In experiments on unstrained Ta (Im-3m), the resistivity is 12.45 μΩ cm (293 K) and the electron–phonon coupling constant is 0.69 (empirical, from tunnelling, Tc and specific heat). In experiments on unstrained Ta (bcc, Im-3m), the resistivity is 13 μΩ cm (bulk). r²SCAN predicts that body-centered cubic Ta (uniaxially strained by +2% along [001]) has a ρab (phonon-limited, 300 K) of 14.38 μΩ·cm, a phonon-induced electrical resistivity in the c direction at room temperature of 15.19 μΩ·cm, an electron-phonon coupling constant λ of 1.026 and an electron mean free path at room temperature of 3.316 nm.

TM gives chalcopyrite-type CuPN2 an average volume per atom of 10 Å^3/atom.